Simulation summary

[r2SCAN+rVV10] intermetallic TcGa2Sn (space group P-421m, no. 113): rise of the highest Raman-active line for 1% of linear compression = 17.7 cm⁻¹
[DFT (r2SCAN)] nickel germanide (Ni5Ge3) (space group C2/c, no. 15): rise of the highest Raman-active line for 1% of linear compression = 17.4 cm⁻¹
[DFT (r2SCAN)] V4Mo2Si5 (space group Ibam): rise of the highest Raman-active line for 1% of linear compression = 23.0 cm⁻¹
[DFT (r2SCAN)] iridium platinum beryllium silicide (Ir2Pt6BeSi3) (space group F-43m, no. 216): rise of the highest Raman-active line for 1% of linear compression = 27.8 cm⁻¹